DFT results

crystal & symmetry & case & functional & remark & vacuum work function [eV] \\
\hline
Zn$_4$AuPd$_3$ (110) surface & P4/mmm, tetragonal & d$_{slab}$ = 10.2 Å & vdW-DF2 & - & 4.41 \\
AuNiBaP (100) surface & P4/nmm, tetragonal & d$_{slab}$ = 7.7 Å & HISS & - & 3.40 \\
MoTaSi (10-10) surface & P-62m, hexagonal & d$_{slab}$ = 6.0 Å & r²SCAN+SOC & - & 4.58 \\
InAg$_2$Mg$_2$ & - & thin (100)-oriented layer, ≈8-Å-thick layer, indices in the ordered crystal's lattice basis & DFT (PBEsol) & - & 3.90 \\
TbScGe & - & (001) film, about 8 Å thick, with Y for the outermost Tb & hybrid DFT (HSE06) & - & 2.59 \\
Sn$_3$La$_6$O$_2$ (101) surface & I4/mmm, tetragonal & d$_{slab}$ = 4.8 Å & DFT (PBEsol) & - & 2.35 \\
Co$_2$YSi$_2$ (100) surface & I4/mmm, tetragonal & d$_{slab}$ = 5.7 Å & DFT (PBEsol) & - & 4.24 \\
ordered PtGe$_{0.5}$Sn$_{0.5}$ (100) surface & Pmmn, orthorhombic & d$_{slab}$ = 11.9 Å & optB88-vdW & - & 4.64 \\
InIr (010) surface & C2/m, monoclinic & d$_{slab}$ = 8.9 Å & r²SCAN+SOC & - & 4.69 \\
In$_7$Au$_2$Sr$_3$ (100) surface & C2/m, monoclinic & d$_{slab}$ = 15.0 Å & hybrid DFT (HSE06) & - & 3.42 \\
AlGa$_3$La (100) surface & I4mm, tetragonal & d$_{slab}$ = 4.5 Å & hybrid DFT (HSE06) & - & 4.35 \\
AgAuSr (11-20) surface & P-6m2, hexagonal & d$_{slab}$ = 9.4 Å & rMS-RPBEl & doubtful & 3.12 \\